PBE-D3 predicts that GeMe3(NEt2), 100 °C has an energy of the transition state on the oxide of 0.00 eV, an energy of reaction on the oxide of -0.63 eV, a base-10 logarithm of the selectivity for oxide of 10.7 and a log₁₀ of the exposure needed for conformal coating of the hole (Pa·s) of 3.68.